Ti2MnGe (F-43m), double counting: fixed, bands: pbesol, kelvin: 600 by PBEsol+DMFT at 600 K with a fixed double counting, paramagnetic -> gap in the paramagnetic DMFT spectral function 0.0 eV, ratio of the DMFT effective mass to the band mass 1.54, Sommerfeld coefficient γ per formula unit from DMFT 22.5 mJ/(mol K²), long-time μ_loc (DMFT) 0.74 μB, DMFT local moment μ_loc (instantaneous) 2.28 μB
K3LiMg2Mn2Zn7P8Te (Cm) by r²SCAN -> volumetric mass density 3.61 g/cm^3, decomposition energy ΔE_d (compound minus competing phases) 45 meV per atom, cohesive energy per atom 2.81 eV per atom
As₂CaSn₂ (R-3m) by r²SCAN -> volumetric mass density 5.37 g/cm^3, decomposition energy ΔE_d (compound minus competing phases) -43 meV per atom, cohesive energy per atom 3.48 eV per atom, total DOS at the Fermi energy 0.05 per eV per atom
Sr3Sb2 (Pnma), no spin by r²SCAN -> volumetric mass density 4.42 g/cm^3, cohesive energy per atom 3.35 eV per atom
Gd₂O₅Ta (P2₁/c) by r²SCAN -> volumetric mass density 9.55 g/cm^3, decomposition energy ΔE_d (compound minus competing phases) 139 meV per atom, cohesive energy per atom 7.16 eV per atom
MoO₃Y (Pnma) by G0W0@HSE06 -> spin-conserving E_g^dir (G0W0/HSE06) 3.21 eV, splitting between majority- and minority-spin conduction band edges in HSE06-based G0W0 0.00 eV, bandgap from single-shot GW on top of HSE06 3.21 eV, VBM exchange splitting ΔE_ex (G₀W₀/HSE06) 0.00 eV
BiO₄W (P2₁/c) by r²SCAN+U -> shear modulus μ 53 GPa, elastic modulus 134 GPa
Ag₂F₆Li (Pc) by HSE -> computed minimum direct band gap 1.83 eV
MoN₆W₂ (I4₁/amd) by r²SCAN -> volume per atom 25.5 Å³ per atom
AuCa₆O₈ (I4/mmm) by r²SCAN -> enthalpy of formation -2.60 eV per atom
HoMn₁₂ (I-4m2) by PBEsol+DMFT at 600 K with a fixed double counting (remark: 4f levels left out; 4f moments left out) -> DMFT magnetic-ion character of the band-edge states (lesser of the two edge values, 0 if there is no gap or a broad band defines it) 0.00 %, mean long-time local moment on manganese in dynamical mean-field theory 3.23 μB
KCaGd2Y3O5Cl6 (Cm) by r²SCAN -> net spin moment 0.00 μB/atom
gallium antimonide (R-3m) by r²SCAN with spin-orbit coupling -> E_inv (r2SCAN, negative for inverted bands) 0.25 eV
DyMnSi (P4/nmm) by r²SCAN -> volumetric mass density 7.11 g/cm^3, decomposition energy ΔE_d (compound minus competing phases) -11 meV per atom, total DOS at the Fermi energy 0.45 per eV per atom
CuZn3O3 (Pmm2) by PET-MAD, harmonic, on a structure that the potential relaxed and DFT didn't -> lowest Γ-point optical phonon frequency from a machine-learned potential (negative if imaginary) 11 1/cm, MLIP highest zone-center phonon frequency without the non-analytical correction 575 1/cm, phonon ω_min over cell-doubling q (ML potential, < 0 if imaginary) -54 1/cm, largest imaginary phonon frequency from a machine-learning potential (given as negative, 0 if none) -54 1/cm, MLIP maximum phonon frequency 578 1/cm
ZnAl3O5 (R-3m) by r²SCAN -> volume per atom 10.0 Å³ per atom
Be₅C₄Sc₂ (P6₃/mmc) by r²SCAN -> volume per atom 8.8 Å³ per atom
Hf2Si3Bi2 (Pm) by r²SCAN+rVV10 -> enthalpy of formation -0.42 eV per atom
B₂Cu₃Si₃ (P-1), non-spin-polarized by r²SCAN -> volumetric mass density 5.01 g/cm^3, cohesive energy per atom 4.66 eV per atom, total DOS at the Fermi energy 0.19 per eV per atom
full-Heusler Fe₂SbTi by r²SCAN -> shear modulus μ 93 GPa, elastic modulus 231 GPa
cubic perovskite BaMoO₃, element: O, hole: whole by r²SCAN, with a whole hole -> O K-edge XANES first-peak cross section (full core hole) 0.276 Mb
Ge₂O₆Te (Cm) by r²SCAN -> net spin moment 0.00 μB/atom
Co2Ni4B (Pbcm) by r²SCAN -> site magnetic moment (max.) 2.06 μB, volume magnetization μ_0M 0.00 T, Fermi-level spin polarization magnitude 0.00 %, FM stabilisation energy against the most favourable competing order -10 meV per magnetic atom
Co₂O₄Zr (I4₁/a) by r²SCAN -> enthalpy of formation -2.11 eV per atom
SrCu3O3 (Cmmm) by r²SCAN -> volume per atom 12.9 Å³ per atom
ordered Hg₀.₆Cd₀.₄Te (P3₂21) by r²SCAN -> volume per atom 32.1 Å³ per atom
KO₁₇Si₆V₃ (C2/m) by r²SCAN+U+rVV10 -> enthalpy of formation -2.87 eV per atom
Ga3N2 (P3m1) by r²SCAN -> net spin moment 0.00 μB/atom
Se₇WZr₂ (Pm) by r²SCAN+rVV10 -> enthalpy of formation -1.05 eV per atom
zinc thiogallate (P-42m) by GGA-PBEsol -> enthalpy of formation -0.74 eV per atom
ZnRh2SnO6 (P2/c) by r²SCAN+rVV10 -> net spin moment 0.00 μB/atom
Cu₂Ga₂O₅ (P4/mmm) by r²SCAN -> net spin moment 0.00 μB/atom